An O atom (bonded to 1 In and 2 Ga; 3.68 Å from the defect) at interstitial H (charge -1; as H on metal; nearest metals Ga at 1.8 Å, In at 2.0 Å, In at 2.7 Å, Ga at 3.2 Å and In at 3.4 Å) in a-In-Ga-O (cation ratio In:Ga = 1:2) was studied in LAK on r2SCAN geometries (remark: such values missed their lab check; a learned potential made the glass; usually not the lowest form at this charge), where its ¹⁷O quadrupolar coupling constant C_Q equals 5.19 MHz.
Within HSE06 on r2SCAN geometries, an O atom (bonded to 2 In and 2 Ga at 1.92 to 2.17 Å) in amorphous In-Ga oxide (In:Ga = 2:1) (defect-free, quenched sample 4) (remark: such values missed their lab check; a learned potential made the glass) is found to have a ¹⁷O quadrupolar coupling constant C_Q of -2.43 MHz.
An O atom (of a hydroxyl; neighbours Ga at 1.89 Å (which has 5 O), Ga at 1.90 Å (4 O); H at 1.002 Å; 1.0 Å from the defect) at interstitial H (charge -1; as a hydroxyl; nearest metals Ga at 2.3 Å, Ga at 2.4 Å, Ga at 2.6 Å, Ga at 2.7 Å and Ga at 2.8 Å) in amorphous multicomponent oxide with In, Ga and Zn cations in a mole ratio of 1:4:1 was studied in HSE06 on r2SCAN geometries (remark: such values missed their lab check; a learned potential made the glass; metals trap two of the electrons, and in HSE06 such forms are almost never as stable as charge +1; includes a lasting rearrangement of the glass), where its ¹⁷O quadrupolar coupling constant C_Q equals 5.91 MHz and its quadrupole asymmetry parameter η equals 0.43.
An O atom (bonded to 1 In and 2 Ga; 1.97 Å from the defect) at interstitial H (charge -1; as a hydroxyl; nearest metals Ga at 2.6 Å, Ga at 2.6 Å, In at 2.6 Å, Ga at 2.6 Å and In at 2.7 Å) in amorphous multicomponent oxide with In, Ga and Zn cations in a mole ratio of 3:2:1 was studied in HSE06 on r2SCAN geometries (remark: such values missed their lab check; a learned potential made the glass; it may ionize in a larger cell; metals trap two of the electrons, and in HSE06 such forms are almost never as stable as charge +1; the sign means little, as η is near 1), where its ¹⁷O quadrupolar coupling constant C_Q equals -5.16 MHz.
Within r2SCAN, an O atom (bonded to 1 In, 1 Ga and 2 Zn; 2.98 Å from the defect) at an O vacancy with one H 2.6 Å away (charge -1; as H on metal; the missing O was bonded to 3 In and 1 Zn; the metals nearest to the vacant site are In at 1.8 Å, Zn at 2.3 Å, In at 2.3 Å, In at 2.6 Å and Zn at 2.8 Å) in amorphous In-Ga-Zn oxide (In:Ga:Zn = 2:1:3) (remark: such values missed their lab check; a learned potential made the glass; it may ionize in a larger cell; metals trap two of the electrons, and in HSE06 such forms are almost never as stable as charge +1; the sign means little, as η is near 1) is found to have a ¹⁷O quadrupolar coupling constant C_Q of -2.16 MHz and a quadrupole asymmetry parameter η of 0.97.
An O atom (bonded to 2 In and 1 Ga; 2.31 Å from the defect) at an O vacancy with one H 2.5 Å away (charge -1; as H on metal; the missing O was bonded to 2 In, 1 Ga and 1 Zn; the metals nearest to the vacant site are In at 1.6 Å, Ga at 1.7 Å, Zn at 2.3 Å, In at 2.6 Å and In at 3.5 Å) in amorphous multicomponent oxide with In, Ga and Zn cations in a mole ratio of 2:3:1 was studied in r2SCAN (remark: such values missed their lab check; a learned potential made the glass; metals trap two of the electrons, and in HSE06 such forms are almost never as stable as charge +1), where its ¹⁷O quadrupolar coupling constant C_Q equals 5.07 MHz and its quadrupole asymmetry parameter η equals 0.53.
Within r2SCAN, an O atom (bonded to 4 In at 2.08 to 2.25 Å) in a-In-Ga-O (cation ratio In:Ga = 3:1) (sample 5, generated by quenching, no defect introduced) (remark: such values missed their lab check; a learned potential made the glass; the sign means little, as η is near 1) is found to have a ¹⁷O quadrupolar coupling constant C_Q of 2.26 MHz and a quadrupole asymmetry parameter η of 0.95.
Within r2SCAN, an O atom (bonded to 3 Ga at 1.81 to 2.09 Å) in amorphous Ga-Zn oxide (Ga:Zn = 5:1) (defect-free, quenched sample 6) (remark: such values missed their lab check; a learned potential made the glass) is found to have a ¹⁷O quadrupolar coupling constant C_Q of 4.01 MHz and a quadrupole asymmetry parameter η of 0.54.
An O atom (bonded to 2 In and 2 Zn; 2.96 Å from the defect) at interstitial H (charge -1; as a hydroxyl; nearest metals Zn at 2.3 Å, Zn at 2.6 Å, In at 2.7 Å, In at 2.7 Å and In at 3.0 Å) in a-In-Zn-O (cation ratio In:Zn = 5:1) was studied in LAK on r2SCAN geometries (remark: such values missed their lab check; a learned potential made the glass; it may ionize in a larger cell; metals trap two of the electrons, and in HSE06 such forms are almost never as stable as charge +1; includes a lasting rearrangement of the glass), where its ¹⁷O quadrupolar coupling constant C_Q equals -1.24 MHz.
Within r2SCAN, an O atom (bonded to 1 Ga and 2 Zn at 1.86 to 2.00 Å) in amorphous Ga-Zn oxide (Ga:Zn = 1:2) (defect-free, quenched sample 6) (remark: such values missed their lab check; a learned potential made the glass) is found to have a ¹⁷O quadrupolar coupling constant C_Q of 5.01 MHz and a quadrupole asymmetry parameter η of 0.60.
An O atom (bonded to 4 Ga at 1.92 to 2.23 Å) in amorphous In-Ga oxide (In:Ga = 1:5) (defect-free, quenched sample 5) was studied in r2SCAN (remark: such values missed their lab check; a learned potential made the glass), where its ¹⁷O quadrupolar coupling constant C_Q equals -2.50 MHz and its quadrupole asymmetry parameter η equals 0.44.
An O atom (of a hydroxyl; neighbours Ga at 1.83 Å (which has 4 O), Ga at 1.92 Å (5 O); H at 1.013 Å; 1.01 Å from the defect) at interstitial H (charge +1; as a hydroxyl; nearest metals Zn at 2.5 Å, Ga at 2.5 Å, Ga at 2.5 Å, Ga at 2.6 Å and Zn at 2.8 Å) in a-Ga-Zn-O (cation ratio Ga:Zn = 1:1) was studied in LAK on r2SCAN geometries (remark: such values missed their lab check; a learned potential made the glass; includes a lasting rearrangement of the glass), where its ¹⁷O quadrupolar coupling constant C_Q equals 7.13 MHz and its quadrupole asymmetry parameter η equals 0.44.
An O atom (bonded to 3 Ga; 2.67 Å from the defect) at interstitial H (charge -1; as H on metal; nearest metals Ga at 1.6 Å, Ga at 1.8 Å, Ga at 2.8 Å, Ga at 2.9 Å and Ga at 3.0 Å) in Ga2O3 with an amorphous structure was studied in r2SCAN (remark: such values missed their lab check; a learned potential made the glass; usually not the lowest form at this charge), where its ¹⁷O quadrupolar coupling constant C_Q equals 3.48 MHz and its quadrupole asymmetry parameter η equals 0.54.
Within r2SCAN, an O atom (bonded to 2 Ga at 1.79 to 1.82 Å) in a-Ga-Zn-O (cation ratio Ga:Zn = 2:1) (sample 7, generated by quenching, no defect introduced) (remark: such values missed their lab check; a learned potential made the glass) is found to have a ¹⁷O quadrupolar coupling constant C_Q of 4.80 MHz and a quadrupole asymmetry parameter η of 0.58.
Within HSE06 on r2SCAN geometries, an O atom (bonded to 3 In; 2.01 Å from the defect) at interstitial H (charge -1; as a hydroxyl; nearest metals Zn at 2.5 Å, Zn at 2.7 Å, In at 2.7 Å, In at 3.0 Å and In at 3.0 Å) in a-In-Zn-O (cation ratio In:Zn = 2:1) (remark: such values missed their lab check; a learned potential made the glass; the structure isn't a minimum in HSE06; it may ionize in a larger cell; metals trap two of the electrons, and in HSE06 such forms are almost never as stable as charge +1; includes a lasting rearrangement of the glass) is found to have a ¹⁷O quadrupolar coupling constant C_Q of 3.91 MHz.